Q: What does TPSS give for cubic platinum in No. 225?
A: The elastic modulus C<sub>44</sub> is 76.74 GPa, the ν (Hill average) is 0.393, the longitudinal sound velocity v<sub>l</sub> (polycrystalline) is 4.114 km s⁻¹, the S-wave velocity of the polycrystalline material is 1.730 km s⁻¹ and the Debye temperature (elastic) is 234.4 K.
Experimentally, it has a C44 of 76.5 GPa (single crystal, 300 K), a Poisson's ratio of 0.39 (fcc, 293 K), a longitudinal speed of sound of 4.08 km/s (ultrasonic), a transverse speed of sound of 1730 m/s (293 K) and a Debye temperature of 230 K (fcc).

Q: What does r2SCAN+rVV10 give for tetragonal HfSiC<sub>2</sub> in No. 115?
A: The compression modulus is 181 GPa.

Task: estimate the rVV10 result for trigonal Pb<sub>2</sub>V<sub>2</sub>Te<sub>5</sub> in No. 164.
Answer: lattice constant a 4.264 Å, cell length c 17.35 Å, crystal density 7.013 g/cm3 and mean nearest-neighbour distance 2.962 Å

Q: What does DFT-PBEsol give for wurtzite GaN in P63mc?
A: The lattice constant a is 3.181 Å, the cell length c is 5.184 Å, the crystal density is 6.120 g/cm3 and the mean nearest-neighbour distance is 1.945 Å.
Experiment gives it a = 3.19, c = 5.19 Å (hexagonal) and a density of 6.1 g/cm³ (wurtzite, 300 K).

Q: What does DFT-r2SCAN give for hexagonal LuLaRu<sub>6</sub>Si<sub>4</sub> in No. 191 (pressurized to 4.5 GPa)?
A: The N(E) within ~0.4 eV of E<sub>F</sub> is 0.745 states/eV per atom.

Q: What does rev-vdW-DF2 give for hexagonal NbReS<sub>2</sub>Se<sub>2</sub> in No. 187?
A: The crystal density is 7.219 g/cm3, the mean nearest-neighbour distance is 2.502 Å, the lattice constant a is 3.326 Å, the cell length c is 12.03 Å and the Nb-site bond length averaged over the 6 nearest neighbours is 2.477 Å.

Q: What does vdW-DF-cx give for HfTiSe4 in Cmmm?
A: The N(E) within ~0.2 eV of E<sub>F</sub> is 0.150 states/eV per atom.

Task: estimate the PBE0@PBE result for a sheet of BO<sub>2</sub>N (-1% in-plane uniaxial strain perpendicular to the shortest lattice vector) (remark: doubtful).
Answer: IP 9.08 eV